Simulation summary

At the HSE06 hybrid DFT level, GeHf2O8Zr in I-42m, #121 shows a theoretical E_gap of 6.0 eV. According to r2SCAN, from the optical spectrum, Bi2CaZn in I4/mmm, #139 has an intraband plasma energy ħω_p of 4.36 eV. At the r2SCAN meta-GGA level, CrSb2Zr5 in I4/mcm, #140 shows a formation enthalpy of -0.5 eV atom⁻¹. According to derived from AMSET without the carriers' screening of phonons (r2SCAN's bands fitted to HSE06's, with spin-orbit coupling), and from the phonons' Boltzmann equation (r2SCAN+rVV10), AgCdGaTe3 in Cc (temperature: 300) has a maximum n-type thermoelectric figure of merit at 600 K (κ_L scaled from 300 K) of 0.389. At the r2SCAN meta-GGA level, BiMg2GaN4 in Pmn21 shows a formation enthalpy of -0.3 eV atom⁻¹. At the HSE06, with r2SCAN's spin-orbit correction level, La3O6Y in R-3, #148 (wavelength: 850, thickness: 1000, diameter: 20, bias: 1, gap: HSE06, bands: semilocal) shows a theoretical bandgap of the photodiode absorber of 5.37 eV. At the r2SCAN+U level, C2MgMnO6 in R-3, #148 shows a density ρ of 3.38 g/cm³ and an energy relative to competing phases of -1 meV/atom. At the r2SCAN+rVV10 level, K3O14V5 in P31m, #157 shows a magnetic moment per atom of 0.0 Bohr magnetons per atom. At the r2SCAN+rVV10 level, double perovskite CaO6Sr2W in P21/c, #14 shows a maximum M_2 (longitudinal acoustic mode) of 0.68 10⁻¹⁵ s³/kg, a Brillouin figure (n⁷p²/ρv)_max of 45.8 10⁻⁹ m² s/kg, a pressure coefficient of the mean refractive index of 1.97 10⁻³ per GPa and a highest photoelastic stress coefficient of 3.39 per TPa. According to perturbation theory (r2SCAN), Ga2GeSe in I-42d, #122 has an ε_inf specified in the AMSET settings of 12.3. According to r2SCAN meta-GGA, the (113) face of AgCa3Sn3 in C2/m, #12 has an E_vac − E_F of 3.8 eV. According to r2SCAN meta-GGA, Al22Mg7O40 in Cm, #8 has a B_0 of 203 GPa. According to Boltzmann equation in PBEsol, CuGaS4Sn in I-4, #82 (temperature: 300) has an average lattice thermal conductivity at room temperature from the Boltzmann transport equation (PBEsol) of 9.12 W/m·K, a phonon thermal conductivity κ_ph in the direction where it is lowest, from the Boltzmann equation with the PBEsol functional at room temperature of 8.10 W/m·K, a lattice thermal conductivity anisotropy κ_max/κ_min at room temperature (PBEsol, BTE) of 1.38, a mean relative phonon linewidth at room temperature (BTE, PBEsol) of 1.24 % and a ratio of off-diagonal to total phonon thermal conductivity at room temperature in a PBEsol BTE calculation of 0.82 %. According to r2SCAN meta-GGA, Ba2O8Ru3 in C2/m, #12 has a largest atom-resolved magnetic moment of 1.01 μB and a magnetization of 0.00 T. At the Boltzmann equation in PET-MAD, on a structure that the potential relaxed and DFT didn't level, AgZn2GaSe4 in I-42m (temperature: 300) shows an off-diagonal share of the lattice thermal conductivity at room temperature in an MLIP-based BTE calculation of 3.79 %, a fractional four-phonon scattering rate Γ_4/Γ_tot of heat-carrying phonons at room temperature from the Boltzmann transport equation (BTE) using an ML interatomic potential of 18.1 %, a phonon MFP at 50% of cumulative κ_L at room temperature from the Boltzmann transport equation with an MLIP of 54.2 nm, a MLIP lattice thermal conductivity in the a direction at room temperature from the phonon BTE of 3.19 W/m·K, a κ_ph,b (300 K, MLIP + BTE) of 3.19 W/m·K and a lattice thermal conductivity along the c axis at room temperature (BTE, MLIP) of 2.82 W/m·K. According to r2SCAN+rVV10, Au2O7Se2 in Pba2, #32 has a B_0 of 43 GPa. At the r2SCAN meta-GGA level, the (40-1) face of AsTl in C2/m, #12 shows a γ_surf of 0.2 J m⁻². At the B3LYP, of the electrons alone, at long wavelengths level, SiSe in Cmcm shows an optical anisotropy Δn of 0.791 and a refractive index n of 1.926. According to r2SCAN meta-GGA, NiTi3Zn2 in P4mm, #99 has a density ρ of 6.29 g/cm³, an energy relative to competing phases of 44 meV/atom, a cohesive energy of the solid of 3.87 eV atom⁻¹ and a density of states at the Fermi level of 0.53 per eV per atom. According to derived from perturbation theory for the dielectric response (r2SCAN), Ba2BiInSe5 in Cmc21, #36 has a greatest of the three principal refractive indices of 2.88 and an average transverse effective charge of indium of 2.77 e. At the r2SCAN+U level, TiSn2O4 in P42/mbc shows a magnetic moment per atom of 0.0 Bohr magnetons per atom. According to r2SCAN, with independent particles, Heusler Co2GaNb (gap: HSE06) has a thickness for OD 3 at 193 nm of 52 nm, a thin-film refractive index (n) at λ = 193 nm of 1.51 and a k_film(193 nm) of 2.10. According to r2SCAN meta-GGA, CsTe3YZn in Cmcm, #63 has a modulus of rigidity (G) of 12 GPa and a Young's modulus (Y) of 31 GPa. According to HSE06 hybrid DFT, Be2Ge2Sb3P in C2 has a theoretical E_gap of 0.6 eV.